a-In–Ga–Zn–O with cation ratio In:Ga:Zn = 3:1:2, O atom (neighbours Zn at 1.83 Å (which has 3 O), In at 2.09 Å (5 O), In at 2.11 Å (6 O); 2.98 Å from the defect) at an O vacancy (charge +2; the missing O was bonded to 2 In and 2 Zn; nearest metals Zn at 1.9 Å, In at 2.2 Å, In at 2.3 Å, Zn at 2.5 Å and In at 3.6 Å)
functional: DFT (r2SCAN)
remark: such values missed their lab check; a learned potential made the glass
¹⁷O NMR quadrupolar coupling parameter C_Q: 4.19 MHz
asymmetry parameter η of the electric field gradient tensor: 0.22